DFT results

O6Sc2SrTi (P-3m1)
functional: optB88-vdW
computed energy gap: 1.7 eV

Al2GaSb3 (I-4m2), at p = 1.5 GPa
functional: PET-OMat-S (machine-learned potential)
volume per atom: 29 Å3/atom